Calculated properties

We ran DD-PBE0 on HSE06 geometries on the Zr-Ba pair (Zr_Hf–Ba_Hf) in monoclinic HfO2 (P21/c) (charge -1, spin 1/2, about C1 symmetry, nucleus: Ba with 8 O at 2.38 to 3.28 Å, part of the defect, 4.43 Å from the atom with the most spin) (remark: this charge is never the stable one; the isotropic part lacks core polarization) and found that its isotropic ¹³⁷Ba hyperfine coupling a is 88.5 MHz and its anisotropic ¹³⁷Ba hyperfine parameter b (A∥ = a + 2b) is 28.8 MHz.